First-principles data

r²SCAN predicts that InGaS3 (Cc) has a formation energy of -0.8 eV/atom. r2SCAN+U predicts that Ti$_{2}$NbO$_{5}$ (P$\bar{1}$) has a density of 4.72 g/cm³ and an energy above competing phases of 82 meV/atom. r²SCAN predicts that Lu$_{3}$GaC (Pm$\bar{3}$m) has a density of 9.78 g/cm³, an energy above competing phases of -80 meV/atom, a cohesive energy of 5.33 eV/atom and a states at Fermi level of 0.07 per eV per atom. r2SCAN+rVV10 gives AlGeBi (Pm) a formation energy of 0.1 eV/atom. r2SCAN+rVV10 gives BaTi(BO$_{3}$)$_{2}$ (P$\bar{3}$1c) a shear modulus of 30 GPa and a Young's modulus of 82 GPa. r²SCAN predicts that LaPtAu (P$\bar{6}$2m) has a bulk modulus of 102 GPa. HSE gives ordered Rb₀.₅KNa₀.₅RuO₄ (P2₁/c) a computed band gap of 2.4 eV. r2SCAN+rVV10 predicts that Zn$_{2}$(CO$_{3}$)S (P2$_{1}$/c) has a net magnetic moment of 0.0 μB/atom. r²SCAN predicts that Zn2GeO3 (Pma2) has a computed band gap of 1.4 eV. r²SCAN predicts that In$_{2}$Ge$_{3}$N$_{4}$ (R$\bar{3}$m) has a computed band gap of 0.0 eV. PBEsol+DMFT at 600 K with a fixed double counting, paramagnetic gives TbFe₂SiC (#63) (double counting: fixed, kelvin: 600) (remark: 4f levels left out; 4f moments left out) a paramagnet's gap by DMFT of 0.0 eV, a mass enhancement by DMFT of 1.80, an electronic heat capacity coefficient γ by DMFT, per formula unit of 30.8 mJ/(mol K²), a paramagnet's largest lasting local moment along one axis by DMFT of 0.60 μB and a largest instantaneous local moment along one axis by DMFT of 1.85 μB. r²SCAN predicts that V$_{4}$CrRh (Cmmm) has a computed band gap of 0.0 eV. r²SCAN predicts that a (01$\bar{1}$8)-oriented surface of LuTaRu$_{4}$Sn$_{2}$ (R$\bar{3}$m) has a work function of 4.2 eV. r²SCAN gives B2O3 (Pbcn) a computed band gap of 9.3 eV. Experimentally, B2O3 (amorphous) has an optical gap of 7.2 eV (UV absorption edge). r²SCAN predicts that Hf$_{2}$GeN$_{4}$ (Cmmm) has a net magnetic moment of 0.0 μB/atom. r2SCAN+U predicts that K$_{2}$Mn$_{7}$Fe$_{4}$O$_{20}$(OH)$_{2}$ (Cm) has a formation energy of -1.8 eV/atom. HSE predicts that Cs2Mg3Te4 (Ibam) has a computed band gap of 3.4 eV. r²SCAN predicts that a (111)-oriented surface of La$_{2}$Re$_{2}$O$_{7}$ (Fd$\bar{3}$m) (remark: may be polar) has a surface energy of 1.2 J/m2. r²SCAN predicts that Ba$_{2}$Y$_{2}$S$_{5}$ (P2$_{1}$/m) has a density of 4.05 g/cm³, an energy above competing phases of 98 meV/atom and a cohesive energy of 5.39 eV/atom. r2SCAN+U predicts that Ni$_{7}$Fe$_{22}$O$_{40}$ (C2) has a volume of 11 Å³/atom. r²SCAN gives AlF (P$\bar{3}$) a formation energy of -2.4 eV/atom. r²SCAN gives the (10-11) surface of Ca2Si (P-62m) a surface energy of 0.8 J/m2. r2SCAN+U gives SrMn3O4 (P4/mmm) a largest atomic moment of 4.06 μB, a magnetisation of 0.00 T, a size of the spin polarisation at Fermi level of 0.00 % and a lead of parallel spins over the best other order of -27 meV per magnetic atom. r²SCAN predicts that K5Ag8ScF32 (P422) has a bulk modulus of 27 GPa. HSE gives CuFeO$_{2}$ (I2$_{1}$3) a formation energy of -1.1 eV/atom. In the lab, CuFeO2 (R-3m) shows a formation enthalpy of -1.329 eV/atom (298 K). r²SCAN predicts that CrSi3 (C2/m) has a density of 3.94 g/cm³, an energy above competing phases of 120 meV/atom, a cohesive energy of 4.45 eV/atom and a states at Fermi level of 0.16 per eV per atom. r²SCAN gives GeN (P21/m) a formation energy of -0.1 eV/atom. r²SCAN gives Mg$_{5}$VO$_{6}$ (R$\bar{3}$m) a formation energy of -2.8 eV/atom. r²SCAN gives SrN2 (C2/c) a volume of 15 Å³/atom. r²SCAN predicts that BaBe(BF$_{4}$)F$_{3}$ (P2$_{1}$) has a bulk modulus of 37 GPa. r2SCAN+U predicts that Lu$_{2}$NiO$_{4}$ (P2$_{1}$) has a largest atomic moment of 1.67 μB, a magnetisation of 0.00 T and a lead of parallel spins over the best other order of -39 meV per magnetic atom. r2SCAN+rVV10 predicts that SnSF$_{2}$ (P3$_{1}$21) has a computed band gap of 0.9 eV.